First-principles data

| Compound | Space group | Case | Functional | Remark | Magnetic moment [μ_B/atom] |
|---|---|---|---|---|---|
| Cu3 Mn1 Te4 | P-43m, #215 | - | N12 | - | 0.26 |
| (010)-oriented O7 Sc2 V2 surface | C2/m, #12 | slab thickness = 4.4 Å | HSE06 | - | 0.18 |
| Pt2Pd2Ni5 | C2/m | (100) surface, 20.8 Å film | PBEsol | - | 0.56 |
| Ni1 O6 Sr2 U1 | Fm-3m, #225 | - | HISS | - | 0.20 |
| (100)-oriented Co5 Ir4 surface | I4/mmm, #139 | slab thickness = 7.7 Å | HSE06 | - | 1.60 |
| GdVO3 | Pnma | - | r²SCAN | not the ground state | 1.80 |
| HoRu2Ge2 | I4/mmm | (100) surface, 4.2 Å film | PBEsol | - | 0.89 |
| (001)-oriented rocksalt neodymium phosphide surface | - | slab thickness = 8.7 Å | r²SCAN | - | 1.50 |
| C1 Fe2 Mn1 | P2_1/c, #14 | - | r²SCAN | - | 1.54 |
| (001)-oriented Fe4 Ga4 Y3 surface | I-43m, #217 | slab thickness = 10.9 Å | r²SCAN | - | 0.77 |
| Al2 Gd1 Si2 | P-3m1, #164 | - | r2SCAN+SOC | - | 1.43 |
| YFe2O6 | P-31m | - | PBEsol | - | 0.56 |